Q: What does r²SCAN give for a neutral missing Se atom in Sc2AsSe in R-3m, #166 (at the Se-rich extreme)?
A: The energy of formation is 4.30 eV.

Task: estimate the r²SCAN result for a neutral missing O atom in Ba2NiScPO3 in P4/nmm, #129 (at the O-rich extreme).
Answer: energy of formation 6.05 eV

Task: estimate the r²SCAN result for a neutral S vacancy in K2Sb4S7 in C2/c (S-rich).
Answer: energy of formation 1.45 eV

Q: What does HSE give for a neutral missing O atom in NaAgO in I4/mmm, #139 (at the O-rich extreme)?
A: The energy of formation is 2.70 eV.